We ran GGA-PBEsol on MgMnPt2 (Pmmm, orthorhombic) and found that its density of states within about 0.4 eV of the Fermi level is 0.395 states/eV per atom and its largest spin moment on one atom is 3.860 μB.
When BaSrPtSi (R3m, rhombohedral) is calculated with MACE-MPA-0 (machine-learned potential), the formation energy is -0.7 eV/atom.
When Ti3MoCu2 (P4/mmm, tetragonal) is calculated with GGA-PBEsol, the density of states within about 0.4 eV of the Fermi level is 1.097 states/eV per atom.
We ran DD-r2SCANH on ZrGeO4 (Cmmm, orthorhombic) (-2.25% uniaxial strain along [100], other dimensions held) and found that its calculated smallest direct gap is 3.973 eV.
We ran TM on Al4NPAs2 (P-42m, tetragonal) (+2% biaxial strain in the (001) plane) and found that its energy relative to the unstrained cell is 6.083 meV/atom and its mean in-plane stress, positive in tension is 2.641 GPa.
When ZrCuGaAl (Pmmm) is calculated with r²SCAN (remark: without LO-TO splitting), the highest zone-center phonon frequency is 338 cm-1.
When Rb2LiAlF6 (P-3m1, trigonal) (-3% biaxial strain in the (11-20) plane, other dimensions held) is calculated with HSE06, the calculated smallest direct gap is 9.531 eV, the energy relative to the unstrained cell is 6.634 meV/atom and the mean in-plane stress, positive in tension is -2.545 GPa.
We ran HSE06 on Cu3S2 (R32) and found that its formation energy is -0.2 eV/atom.
We ran optPBE-vdW on MgBeGe2As4 (I-4) and found that its formation energy is -0.2 eV/atom.
When SrPtO3 (P6_3mc, hexagonal) is calculated with DD-PBE0, the calculated smallest direct gap is 4.426 eV.
When BaCd2AgZn (I4mm) is calculated with SevenNet-l3i5 (machine-learned potential) (remark: without LO-TO splitting), the highest zone-center phonon frequency is 140 cm-1.
We ran HSE06+D3 on GeIBr2 (C2/m, monoclinic) (at 6 GPa) and found that its longest distance from I to its first shell of neighbours is 2.455 Å and its change in volume is -31.95 %.